Calculated properties

gas-phase DEA channel P(SH)2 + e⁻ → P(SH)⁻ + SH | B2GP-PLYP-D3(BJ)//ωB97X-D3(BJ) (remark: not checked against measurements) | thermochemical threshold energy at 0 K 1.44 eV
the gas-phase ion-pair formation e⁻ + TiH2Cl2 → TiHCl2⁺ + H⁻ + e⁻ | PBE0-D3(BJ)//ωB97X-D3(BJ) (remark: not checked against measurements; a ground state's spin is unsure) | thermochemical threshold energy at 0 K 10.19 eV
electron ionization of gaseous GeCl2(PH3) with neutral loss of GeCl2 to leave PH3⁺ and 2 free electrons | B2GP-PLYP-D3(BJ)//ωB97X-D3(BJ) (remark: not checked against measurements) | thermochemical threshold energy at 0 K 10.13 eV
the gas-phase dissociative electron attachment e⁻ + SnMe3Cl → SnMe3⁻ + Cl | PBE0-D3(BJ)//ωB97X-D3(BJ) (remark: not checked against measurements) | thermochemical threshold energy at 0 K 2.76 eV
gas-phase DEA channel C2F3 + e⁻ → CF2⁻ + CF, parent molecule: trifluorovinyl radical | r2SCAN-D4//ωB97X-D3(BJ) (remark: not checked against measurements) | thermochemical threshold energy at 0 K 2.74 eV
BO⁺ formation from gas-phase BOI (e⁻ + BOI → BO⁺ + I + 2e⁻) | ωB97M-V//ωB97X-D3(BJ) (remark: not checked against measurements) | thermochemical threshold energy at 0 K 16.60 eV
gas-phase dissociative ionization e⁻ + MoOCl(NEtMe) → MoO(NEtMe)⁺ + Cl + 2 e⁻ | B2GP-PLYP-D3(BJ)//ωB97X-D3(BJ) (remark: not checked against measurements; a ground state's spin is unsure) | thermochemical threshold energy at 0 K 11.49 eV
gas-phase dissociative ionization e⁻ + (CH2SiH2)3 → C3H11Si3⁺ (SMILES [CH]1[SiH2]C[SiH2]C[SiH2]1) (rearranged) + H + 2 e⁻, parent molecule: 1,3,5-trisilacyclohexane | r2SCAN-D4//ωB97X-D3(BJ) (remark: not checked against measurements) | thermochemical threshold energy at 0 K 9.95 eV
gas-phase dissociative electron attachment e⁻ + Cu(OMe) → Cu + OCH3⁻ | B2GP-PLYP-D3(BJ)//ωB97X-D3(BJ) (remark: not checked against measurements) | thermochemical threshold energy at 0 K 1.00 eV
gas-phase dissociative ionization e⁻ + AlMe → Al⁺ + CH3 + 2 e⁻ | PBE0-D3(BJ)//ωB97X-D3(BJ) (remark: not checked against measurements) | thermochemical threshold energy at 0 K 9.02 eV
the gas-phase ion-pair formation e⁻ + BBr3(SMe2) → BBr3⁻ + Me2S⁺ + e⁻ | ωB97M-V//ωB97X-D3(BJ) (remark: not checked against measurements) | thermochemical threshold energy at 0 K 8.60 eV
gas-phase dissociative ionization e⁻ + Ni(OH)(Me-amd) → Ni(OH)⁺ + Me-amd + 2 e⁻, Me-amd: N,N'-dimethylacetamidinato | ωB97M-V//ωB97X-D3(BJ) (remark: not checked against measurements) | thermochemical threshold energy at 0 K 11.99 eV
gas-phase DEA reaction SiFCl2I + e⁻ → SiFClI + Cl⁻ | CCSD(T)//ωB97X-D3(BJ) (remark: not checked against measurements) | thermochemical threshold energy at 0 K 1.15 eV
the gas-phase dissociative electron attachment e⁻ + CrBr3 → CrBr2 + Br⁻ | PBE0-D3(BJ)//ωB97X-D3(BJ) (remark: not checked against measurements) | thermochemical threshold energy at 0 K -0.95 eV
the gas-phase dissociative ionization e⁻ + TaF5(PH3) → TaF5⁺ + PH3 + 2 e⁻ | PBE0-D3(BJ)//ωB97X-D3(BJ) (remark: not checked against measurements) | thermochemical threshold energy at 0 K 13.84 eV
dissociative electron attachment to gas-phase SiFClI2 yielding SiClI2⁻ + F | ωB97M-V//ωB97X-D3(BJ) (remark: not checked against measurements) | thermochemical threshold energy at 0 K 3.06 eV